Simulation summary

B0.6Ge0.4O1.7–GaN interface | r2SCAN (remark: a learned potential made the glass) | density ρ of the insulating film 2.586 g/cc | optical permittivity of the dielectric 2.252
Ru(0001) bonded to B-type pentoxide-type Ta2O5(110) | r²SCAN+rVV10 (remark: this method failed a lab check: a work of adhesion's change between two substrates) | interfacial work of separation 1.48 J/m^2 | W_adh (upper limit 2 × metal surface energy) 1.48 J/m^2 | equilibrium wetting angle θ_eq 123 deg
Si3Ge(112) [P-4m2] [diamond structure (110)]/AlP(110) [F-43m] | r²SCAN+rVV10 | interfacial work of separation 2.64 J/m^2 | distance between the closest film and substrate atoms 2.29 Å | potential energy step across the interfacial dipole layer 0.38 eV
Al3Ru on amorphous ZrO2 | r2SCAN (remark: a learned potential made the glass) | vacuum WF of the gate electrode with the dielectric removed 4.057 eV | work per unit area to separate the interface without relaxation 2.256 J/m^2
Ir2P(110) [Fm-3m]/SnO2(110) [P42/mnm] | r²SCAN+rVV10 | shortest nearest-neighbor distance across the interface 1.74 Å | dipole potential step across the interface -1.10 eV
W/BeTe(001) interface | r²SCAN with HSE06 band edges (remark: this method failed a lab check: a barrier's change between two contacts on one III–V crystal; this method failed a lab check: a barrier's change between two nitrides or other such compounds on Si or Ge) | E_c − E_F at the interface 2.29 eV | E_F − E_v at the interface 0.12 eV
La0.6Ba0.4O1.3–4H-SiC interface | dielectric-dependent PBE0 (remark: a learned potential made the glass) | calculated forbidden gap width of the dielectric 4.511 eV
Ag(111) on CuAlO2(01−12) (delafossite structure) | r²SCAN+rVV10 (remark: this method failed a lab check: a work of adhesion's change between two substrates) | interfacial work of separation 0.87 J/m^2 | W_adh (upper limit 2 × metal surface energy) 0.87 J/m^2 | equilibrium wetting angle θ_eq 107 deg
NbBO4(110) [I41/amd]/B6O(10-11) [R-3m] interface | r²SCAN+rVV10 with HSE06 band edges | VBO (film − the substrate) -2.36 eV | CBO (film − the substrate) -0.86 eV
Cu3Au(111)/single-layer InSe | r²SCAN+rVV10 with HSE06 band edges (remark: this method failed a lab check: a barrier's change between two contacts, against spectra) | E_c − E_F at the interface 0.288 eV | E_F − E_v at the interface 2.124 eV
vertical GaS/phosphorene heterostructure of monolayers | r²SCAN+rVV10 with HSE06 band edges | CBO (top layer − the bottom layer) 0.319 eV
Sb(01-12)/single-layer SnO | r²SCAN+rVV10 | energy per unit area to separate the interface into unrelaxed slabs 0.299 J/m^2 | interlayer spacing at the contact 3.542 Å | work function Φ of the contact 4.248 eV | vacuum level change (sheet-covered minus bare surface) -0.191 eV
BeS(100) [F-43m]/PbSe(100) [Fm-3m] interface | r²SCAN+rVV10 with HSE06 band edges | VBO (film − the substrate) -0.99 eV
ZrAs/Si(111) interface | r²SCAN with HSE06 band edges (remark: this method failed its lab check) | E_c − E_F at the interface -0.01 eV | E_F − E_v at the interface 1.13 eV
interface of AlxGa1−xSb (x = 0.125) with AlSb (substrate: Al0.75Ga0.25Sb(001)) | HSE06 + spin-orbit coupling | CBO (second layer − the first layer) 0.454 eV | VBO (first layer − the second layer) 0.431 eV | calculated bandgap of the first layer 0.637 eV | calculated bandgap of the second layer 1.522 eV
F-43m Li2AgSb(110) on F-43m ZnSe(110) | r²SCAN+rVV10 | interfacial work of separation 0.49 J/m^2 | shortest nearest-neighbor distance across the interface 2.49 Å | dipole potential step across the interface -0.40 eV
CsCuO(010) [Cmcm]/Zr2N2S(0001) [P63/mmc] interface | r²SCAN+rVV10 with HSE06 band edges | VBO (film − the substrate) 0.77 eV | CBO (film − the substrate) 1.52 eV
Cr2O3(01-12) [R-3c]/ZnO(10-10) [P63mc] | r²SCAN+rVV10 | interfacial work of separation 1.30 J/m^2 | shortest nearest-neighbor distance across the interface 1.96 Å | dipole potential step across the interface -0.42 eV
interface of BiScO3 with NaTaxNb1−xO3 (x = 0.75) (substrate: KTaO3(001)) | a dielectric-dependent hybrid + spin-orbit coupling (remark: this method failed a lab check: barrier for electrons) | CBO (second layer − the first layer) -0.666 eV
N substituting for C at the SiO2/4H-SiC(0001) interface, 0.58×10¹⁴ atoms/cm² | r2SCAN (remark: a nearly equal site gives another shift; includes band bending; an idealized interface; this method failed its lab check) | ΔV_dopant (electron energy, SiO2 − SiC) -0.68 eV
Pb(111) on Pt2Si(101) (ThH2 structure) | r²SCAN+rVV10 | interfacial work of separation 1.76 J/m^2 | W_adh (upper limit 2 × metal surface energy) 0.93 J/m^2 | equilibrium wetting angle θ_eq 0 deg | metal–substrate distance 2.18 Å
TbAsO4(100) [I41/amd]/La2O2Te(101) [I4/mmm] | r²SCAN+rVV10 | interfacial work of separation 0.63 J/m^2 | shortest nearest-neighbor distance across the interface 2.20 Å | dipole potential step across the interface 1.64 eV
FeSi2(110) [Cmce] with a La(0001) [P63/mmc] overlayer | r²SCAN+rVV10 with HSE06 band edges (remark: this method failed a lab check: a barrier's change between two metals on one substrate) | E_c − E_F at the interface 1.18 eV | E_F − E_v at the interface 0.45 eV
crystalline Ta3WN4 on an Al2O3 substrate, with 2 O/nm² at the interface | r2SCAN (remark: a learned potential made the glass; this method failed its lab check) | effective metal work function 5.607 eV